Calculated properties

According to HSE06 ΔSCF on r2SCAN+rVV10 geometries, a surface Ti atom (bonded to 5 O, and to O of the adsorbate; 1.5 Å below the adsorbate-free surface's top heavy atom) beside the adsorbed product of the step O-H* + MoO2Cl2 → O-MoO2Cl* + HCl on hydroxylated anatase TiO2(001) slab with 4.7 terminally bound OH per nm² of surface (surface concentration Γ = 0.78 nm⁻²) (remark: its lab check passed, but had no case like this; the real surface's full reconstruction is left out; the product may have lower forms; less sure for a transition metal in a compound) has a Ti 2p3/2 CLS relative to the substrate component of -0.19 eV. According to RPBE ΔSCF on r2SCAN+rVV10 geometries, a surface Ti atom (bonded to 5 N, and to N of the adsorbate; level with the adsorbate-free surface's top heavy atom; one of 3 alike) beside reacted Sn(NMe2)4 (split into C6H18N3Sn (on Ti) and C2H6N (on Ti)) on bare, unpassivated (100) TiN (surface concentration Γ = 0.86 nm⁻²) (remark: its lab check passed, but had no case like this; other products may be lower) has a Ti 2p3/2 CLS relative to the substrate component of 0.28 eV. At the r2SCAN ΔSCF on r2SCAN+rVV10 geometries level, a surface Ti atom (bonded to H and 8 Si, and to Si of the adsorbate; 0.1 Å below the adsorbate-free surface's top heavy atom; one of 2 alike) beside reacted Si2H6 (split into 2 × SiH3 (on Si and Ti)) on clean C54-TiSi2(001) slab (surface concentration Γ = 0.64 nm⁻²) (remark: its lab check passed, but had no case like this; the thin slab distorts; the surface is metastable, as it has a lower form; other products may be lower) shows a Ti 2p3/2 CLS relative to the substrate component of 0.28 eV, an initial-state component of the Ti 2p3/2 binding energy shift with respect to the substrate line of 0.51 eV and a ΔBE_final(Ti 2p3/2) vs. substrate peak of -0.23 eV.